Computed values

Formula; Symmetry; System; lab value; Method; Remark; Result
orthorhombic Cs2CuMnI2Cl4; Fmmm; -; -; r2SCAN+rVV10; -; calculated bandgap 0.40 eV
hexagonal BaGa3; P6_3/mmc; (10-11) face, 3.6 Å thick layer; -; DFT-HSE06; -; calculated bandgap 0.49 eV
Ca3Pd9B2Sn; P-3m1; Zr substituting for Ca (12-fold site), 1 in 6; -; DFT-PBEsol; -; energy of substitution -0.25 eV
orthorhombic BaSrHgBi2; Cmc2_1; -; -; PET-OMat-S+D3(BJ) (machine-learned potential); -; V/N 36.0 Å3/atom
monoclinic Pt4CuSn; C2/m; (010) face, 9.4 Å thick layer; -; DFT (LDA); doubtful: it includes the strain energy of another functional's geometry; surface energy γ 2.46 J m-2
rhombohedral Sc4Ir2PdZn; R-3m; substitutional Ag on the Zn site, on 1 of 4 sublattice sites; -; DFT-HSE06; doubtful; energy of substitution 0.30 eV
KIrS2; P-3m1; (11-20) surface, 14.7 Å film; -; DFT-HSE06; -; calculated bandgap 1.48 eV
Y2PtSi3; P6/mmm; Zr substituting for Y (next to 12 Si), 1 in 8; -; optB88-vdW; doubtful: it includes the strain energy of another functional's geometry; energy of substitution 0.91 eV
tetragonal TaMo3; P4/nmm; -; -; DFT-PBEsol; -; V/N 15.8 Å3/atom
TiMoC; R3m; (11-20) surface, 7.5 Å film; -; HISS; doubtful: the cells may differ in a second way, such as a distortion that only some of them made, so their differences needn't come from the stated change; density of states N(E) averaged over approximately EF ± 0.2 eV 0.396 states/eV per atom
tetragonal Fr2CuF5; P4/mmm; -; -; r2SCAN+D3(BJ); doubtful: the cell's symmetry or starting geometry may have kept it from a lower structure; "density of states N(E) averaged over approximately EF ± 0.4 eV 0.251 states/eV per atom; DOS spin polarization near EF 49.78 %"
tetragonal Ru2CoNiAl4; I4/mmm; -; -; DFT-PBEsol; -; ΔHf -0.65 eV atom⁻¹
cubic PdAl; P2_13; substitutional Ag on the Pd site, on 1 of 16 sublattice sites; -; OFR2; -; density of states N(E) averaged over approximately EF ± 0.4 eV 0.224 states/eV per atom
monoclinic Mg2Nb2O7; C2/m; (110) face, 5.2 Å thick layer; -; DFT-HSE06; -; IP 8.31 eV
monoclinic HgCd4S2Se3; Cm; -; -; DFT-r2SCAN; -; V/N 27.6 Å3/atom
triclinic Zn2Sn2BiAsSb2; P1; -; -; DFT-PBEsol; -; "ρ_calc 6.205 g cm⁻³; average nearest-neighbour interatomic distance 2.574 Å; unit-cell parameter a 6.173 Å; lattice parameter b 6.219 Å; c-axis lattice parameter 7.617 Å; average bond length from As to its 4 closest atoms 2.554 Å"
monoclinic Sr3Cu2Ga7; C2/m; -; -; optB88-vdW; -; density of states N(E) averaged over approximately EF ± 0.4 eV 0.401 states/eV per atom
monoclinic Ca6Zn5Ga; C2/m; substitutional Mg on the Zn site (site 2 of 3), on 1 of 15 sublattice sites; -; DFT-r2SCAN; -; energy of substitution 0.41 eV
tetragonal AgGaTe2; I-42d; substitutional Al on the Ag site, on 1 of 8 sublattice sites; undoped AgGaTe2 (chalcopyrite, I-42d): band gap = 1.31 eV (300 K, direct); DFT-HSE06; -; "calculated maximum bandgap in the neighbourhood of the Fermi energy 0.786 eV; calculated energy of the lowest unoccupied state relative to the highest occupied state 0.000 eV"
monoclinic Ni3Ge4; C2/m; -; -; DFT-r2SCAN; -; closest atom–atom distance 2.341 Å
WPt2; Cmcm; (001) surface, 6.8 Å film; -; DFT-HSE06; doubtful: it includes the strain energy of another functional's geometry; surface energy γ 2.17 J m-2
V5Mn6Ge; Cmmm; (010) surface, 18.1 Å film; -; DFT-PBEsol; doubtful; "density of states N(E) averaged over approximately EF ± 0.2 eV 0.752 states/eV per atom; DOS spin polarization near EF -16.19 %; maximum local spin moment 1.495 μ_B"
CaMnC2O6; R-3; Fe substituting for Mn, 1 in 4; -; DFT-r2SCAN; doubtful: two programs disagree under PBEsol; energy of substitution 1.90 eV
trigonal ordered InP0.75As0.25; P3m1; (11-20) face, 10.5 Å thick layer; -; DFT-r2SCAN; -; conduction band minimum below the vacuum level 3.93 eV
tetragonal BaRhB; P4/nmm; (100) face, 9.7 Å thick layer; -; r2SCAN+SOC; doubtful: it includes the strain energy of another functional's geometry; surface energy γ 1.00 J m-2
Ti2PtSiGe; Pmc21; -; -; PET-MAD-S 1.6 (machine-learned potential); -; "GH 79.32 GPa; modulus of elasticity (Hill average) 201.4 GPa; ω_max(Γ) of the simulation cell 406.4 cm-1; energy relative to the composition-weighted average of Ti2PtSi2 and Ti2PtGe2 in their P4/mbm forms -1.946 meV atom⁻¹; ν (Hill average) 0.270; polycrystalline longitudinal elastic wave velocity vl 5.441 km s⁻¹"
monoclinic SnPt3S8; P2/m; 2D sheet, 1 monolayer; -; DFT (LDA); -; IP 6.37 eV
orthorhombic ordered Sn0.5Ge0.25Si0.25; Ama2; neutral vacant Ge site, calculated in a cell of 32 atoms; -; DFT-HSE06; -; density of states N(E) averaged over approximately EF ± 0.4 eV 0.132 states/eV per atom
monoclinic Sc2V2O7; C2/m; substitutional Ti on the Sc site, on 1 of 6 sublattice sites; -; DFT-HSE06; -; "calculated maximum bandgap in the neighbourhood of the Fermi energy 2.004 eV; calculated energy of the lowest unoccupied state relative to the highest occupied state 0.468 eV; total magnetic moment per cell 7 μ_B; maximum local spin moment 1.228 μ_B"
rhombohedral PtBi2Se; R-3m; neutral vacant Bi site, calculated in a cell of 28 atoms; -; DFT-PBEsol; -; density of states N(E) averaged over approximately EF ± 0.4 eV 0.460 states/eV per atom
orthorhombic Ca2Ni4AlSi3; C222; -; -; DFT-PBEsol; -; density of states N(E) averaged over approximately EF ± 0.4 eV 0.621 states/eV per atom
Fe3Co5; I4/mmm; -; -; WC; -; magnetization M 1.85 μB per atom